Crystal; Case; Functional; Remark; Result
clean Pt(111) single-crystal surface; ordered monolayer of the phosphonic acid C7H9O3P (R-PO(OH)2 → RPO3H* + ½ H2, R = benzyl), packing density 5 molecules/nm², 2 per supercell; rev-vdW-DF2; "this kind of calculation missed its lab check; such changes were mostly too negative"; work function change upon coating -1.92 eV
clean Rh(111) single-crystal surface; ordered monolayer of the thiol C11H25NS (R-SH → RS* + ½ H2, R = 11-aminoundecyl), packing density 4.6 molecules/nm², 2 per supercell; BEEF-vdW on rev-vdW-DF2 geometries; "this kind of calculation missed its lab check; such changes were mostly too negative"; work function change upon coating -2.25 eV
unmodified AlN (10-10) surface; ordered monolayer of the amine C12H27N (R-NH2 → RNH2*, R = dodecyl), packing density 4.32 molecules/nm², 2 per supercell; BEEF-vdW on rev-vdW-DF2 geometries; "this kind of calculation missed its lab check; such changes were mostly too negative; protons moved, so the layer isn't quite the equation's product"; coating-induced vacuum level shift without band bending -0.48 eV
unpassivated (110) face of rutile-structured TiO2; ordered monolayer of the phosphonic acid C11H26NO3P (R-PO(OH)2 → RPO3H* + H*, R = 11-aminoundecyl, H* on a surface anion), packing density 5.23 molecules/nm², 2 per supercell; BEEF-vdW on rev-vdW-DF2 geometries; "this kind of calculation missed its lab check; sensitive to the slab's thickness; such changes were mostly too negative; not every molecule is bonded to the surface; protons moved, so the layer isn't quite the equation's product"; coating-induced vacuum level shift without band bending -1.10 eV
unmodified GaN (10-10) surface; ordered monolayer of the phosphonic acid C12H27O3P (R-PO(OH)2 → RPO3H* + H*, R = dodecyl, H* on a surface anion), packing density 3.04 molecules/nm², 1 per supercell; optB88-vdW on rev-vdW-DF2 geometries; "this kind of calculation missed its lab check; such changes were mostly too negative; protons moved, so the layer isn't quite the equation's product"; coating-induced vacuum level shift without band bending 0.49 eV